gaseous Ti(OtBu)4⁺, doublet, cation of: tetrakis(tert-butoxo)titanium by ωB97X-D3(BJ) -> shortest Ti-O distance (center to ligand) 1.738 Å, longest Ti-O distance (center to ligand) 2.045 Å, smallest O-Ti-O angle 106 degrees, largest O-Ti-O angle 113 degrees